Simulation summary

crystal	space group	case	functional	total spin moment per cell [μB]	largest atomic spin magnetic moment [μB]
PbTi2SnO6	Amm2	Mn substituting for Ti, 1 in 8	DFT (r2SCAN)	3	2.410